SG4 run on α-tungsten diphosphide finished: electronic density of states near the Fermi level (within about 0.2 eV) = 0.273 states/eV per atom
LAK run on ZnCuYLa (space group P4mm, tetragonal), using the LaYAuZn cell parameters finished: electronic density of states near the Fermi level (within about 0.2 eV) = 0.952 states/eV per atom, mean Fermi velocity ⟨v_F⟩ = 2.998 10⁵ m/s
r2SCAN-L run on HfPd2In (space group Fm-3m) finished: electronic density of states near the Fermi level (within about 0.2 eV) = 0.589 states/eV per atom, mean Fermi velocity ⟨v_F⟩ = 4.600 10⁵ m/s
r2SCAN run on rock-salt ScSe (space group Fm-3m), +1% biaxial strain in the (001) plane finished: electronic density of states near the Fermi level (within about 0.2 eV) = 0.622 states/eV per atom, mean Fermi velocity ⟨v_F⟩ = 6.473 10⁵ m/s, E(ε) − E(0) = 2.926 meV atom⁻¹, average in-plane stress (tensile positive) = 2.199 GPa
LDA run on Y6Al2O (space group Fm-3m) (remark: doubtful: the average over energy may be far from the value at the Fermi level itself, and can even change the other way) finished: electronic density of states near the Fermi level (within about 0.2 eV) = 0.817 states/eV per atom
MS-PBEl run on BaCd2 (space group Fd-3m), on the lattice of BaIn2 finished: electronic density of states near the Fermi level (within about 0.2 eV) = 0.942 states/eV per atom
HSEsol run on AuMg2Sr (space group Cmcm, orthorhombic) finished: electronic density of states near the Fermi level (within about 0.2 eV) = 0.432 states/eV per atom
MN15-L run on PtBiTe (space group Pmn21), +2.4% uniaxial strain along [001] finished: electronic density of states near the Fermi level (within about 0.2 eV) = 0.523 states/eV per atom
r2SCAN run on AgSr (space group Pm-3m, cubic) finished: electronic density of states near the Fermi level (within about 0.2 eV) = 0.776 states/eV per atom, mean Fermi velocity ⟨v_F⟩ = 6.336 10⁵ m/s, intraband plasma frequency ω_p (isotropic average) = 5.814 eV, direction-averaged ρλ = 10.91 10⁻¹⁶ Ω m²
OFR2 run on hcp iridium, +3.6% biaxial strain parallel to (11-20), zero out-of-plane strain finished: electronic density of states near the Fermi level (within about 0.2 eV) = 1.347 states/eV per atom, mean Fermi velocity ⟨v_F⟩ = 4.849 10⁵ m/s, E(ε) − E(0) = 91.12 meV atom⁻¹, average in-plane stress (tensile positive) = 26.04 GPa
SCAN run on Heusler YAu2In (space group Fm-3m) finished: electronic density of states near the Fermi level (within about 0.2 eV) = 0.394 states/eV per atom, mean Fermi velocity ⟨v_F⟩ = 9.033 10⁵ m/s
HSE06 run on hexagonal osmium monoboride finished: electronic density of states near the Fermi level (within about 0.2 eV) = 0.182 states/eV per atom, mean Fermi velocity ⟨v_F⟩ = 10.11 10⁵ m/s